Computed values

GaPtZn (Pnma, no. 62) / DFT (r2SCAN) / E_form: -0.55 eV per atom